{"compound": "NiCa3Si3", "space_group": "C2/m", "method": "r²SCAN", "mean Ca Bader volume [Å^3]": 14.3, "mean Ni Bader volume [Å^3]": 18.5, "mean Si Bader volume [Å^3]": 28.4}